Au2Cu [C2/m] by BEEF-vdW → calculated band gap 0.00 eV
BeMg$_3$Te$_4$ [I$\bar{4}$2m] by B3LYP+SOC → calculated band gap 3.48 eV
pirquitasite (silver zinc tin sulfide) [I$\bar{4}$] by r2SCAN+D3(BJ)-ATM → cell volume per atom 22.7 Å³/atom
Ca$_2$BiBr [R$\bar{3}$m] by MS0 → calculated band gap 0.92 eV
HfCu$_2$ [P6/mmm], (0001) biaxial strain, ε = +1.5% by SG4 → minimum optical phonon frequency ω$_{min}$ at the Γ point (imaginary modes negative) 111.6 cm^-1
strontium disulfide (SrS$_2$) [C2/c] by r2SCAN meta-GGA → average distance from the S site to its first coordination shell 2.112 angstrom
NaVCl$_6$ [R$\bar{3}$] by HSE06 hybrid DFT → calculated band gap 1.97 eV
Hg3S2Se [Cmc21] by DFT (PBEsol) → K$_0$ 57 GPa